First-principles data

1. m-HfO₂ (1̄11) slab in vacuum (P21/c, 6 cation layers), bare, doped with 2 N for O and 1 O vacancy per 44 Å² cell, dopants in the second cation layer: PBEsol on r2SCAN+rVV10 geometries (remark: the same calculation in r2SCAN+rVV10 missed its lab check; includes a move of the O vacancy to the surface) segregation energy relative to the middle of the film (negative if favorable) -0.415 eV per N
2. polar o-phase (Pca21) ZrO₂ (010) film with 6 layers of metal ions and vacuum on both sides, polar axis c, 2×1 cell, bare, doped with 2 N for O and 1 O vacancy per 54 Å² cell, dopants in the outermost cation layer: r2SCAN+rVV10 (remark: this method missed its lab check; includes a rearrangement of a face with the dopants in the middle) segregation energy relative to the middle of the film (negative if favorable) -0.097 eV per N
3. polar o-phase (Pca21) Hf₀.₅Zr₀.₅O₂ (100) film with 6 layers of metal ions and vacuum on both sides, polar axis c, Hf and Zr in alternate planes, 1×2 cell, bare, doped with 1 N for O and 1 F for O per 51 Å² cell, dopants in the second cation layer at the face with the lower vacuum level before doping: one-shot HSE06 on r2SCAN+rVV10 orbitals and geometries (remark: the same calculation in r2SCAN+rVV10 missed its lab check; the doped film is only metastable; the doped film is only metastable with the dopants in the middle) segregation energy relative to the middle of the film (negative if favorable) -0.082 eV per N